Within r2SCAN+D4, the CdI (01-12) surface (space group #164) is found to have a γ_surf of 0.17 J/m2. the Ba2NiP (100) surface (space group #38) (nonmagnetic calculation) was studied in r2SCAN, where its γ_surf equals 0.43 J/m2.